In3AlO6 (space group #148), silicon substitutional on aluminum, site 3a at 0 0 0 by DFT-HSE06 (remark: further charges may be stable) => (0/+) donor level above the valence band 3.31 eV, (0/+) donor level below the conduction band 0.03 eV
Ba3InSe4Br (space group #140), selenium vacancy defect by r²SCAN+rVV10 with HSE06 band edges => (0/2+) transition level above the valence band 1.22 eV, (0/2+) transition level below the conduction band 1.93 eV
Ba3(AsO4)2 (space group R-3m), K on Ba's site, site 6c at 0 0 0.21 by DFT-HSE06 (remark: further charges may be stable) => (0/+) donor level above the valence band 0.29 eV, (0/+) donor level below the conduction band 5.99 eV, (-/0) acceptor level above the valence band 0.82 eV, (-/0) acceptor level below the conduction band 5.46 eV
wurtzite aluminum nitride, nitrogen vacancy defect next to an interstitial hydrogen atom by PBE0 => (-/0) acceptor level above the valence band 5.14 eV, (2-/-) double acceptor level above the valence band 5.65 eV
ferroelectric LiTaO3 (space group R3c), Ta on Li's site by r²SCAN with HSE06 band edges (remark: further charges may be stable) => (3+/4+) transition level above the valence band 4.33 eV, (3+/4+) transition level below the conduction band 1.06 eV, (2+/3+) triple donor level above the valence band 4.33 eV, (2+/3+) triple donor level below the conduction band 1.05 eV
molybdenum trioxide (space group #33), molybdenum interstitial by DD-RSH-CAM => (5+/6+) transition level above the valence band 2.65 eV, (5+/6+) transition level below the conduction band 1.25 eV
SnNb2O6 (space group C2/c), interstitial O by r²SCAN with HSE06 band edges (remark: further charges may be stable) => (2-/0) transition level above the valence band 1.53 eV, (2-/0) transition level below the conduction band 0.97 eV
monoclinic gallium oxide, sulfur substitutional on oxygen next to a silicon substitutional on gallium by DFT-HSE06 (remark: S_O–Si_Ga(+7) may not be converged; S_O–Si_Ga(+5) has rearranged away from the named sites; S_O–Si_Ga(+5) may not be converged; the host may rearrange around S_O–Si_Ga(+5); the host may rearrange around S_O–Si_Ga(+7)) => (5+/7+) transition level above the valence band 0.45 eV, (5+/7+) transition level below the conduction band 3.73 eV
magnesium oxide (space group #225), lithium substitutional on magnesium next to an interstitial hydrogen atom by DFT-r2SCAN => (2-/0) transition level above the valence band 4.81 eV
HgCd2Te2Se (space group #36), fluorine substitutional on selenium by DFT-HSE06 => (0/+) donor level above the valence band 1.01 eV, (0/+) donor level below the conduction band 0.00 eV
CsCa(N3)3·H2O (space group #2), nitrogen vacancy defect, site 2i at 0.04 0.82 0.45 by DFT-HSE06 => (0/+) donor level above the valence band 3.67 eV, (0/+) donor level below the conduction band 1.74 eV, (-/0) acceptor level above the valence band 4.71 eV, (-/0) acceptor level below the conduction band 0.70 eV
Bi14Mo5O36 (space group #5), oxygen vacancy defect, site 4c at 0.12 0.78 0.02 by r²SCAN with HSE06 band edges (remark: further charges may be stable) => (+/2+) double donor level above the valence band 2.60 eV, (+/2+) double donor level below the conduction band 1.04 eV, (0/+) donor level above the valence band 3.15 eV, (0/+) donor level below the conduction band 0.48 eV